DFT results

TaSe2, 2D sheet by LDA → D(E) averaged from about 0.2 eV below to about 0.2 eV above E_F 0.604 states/eV per atom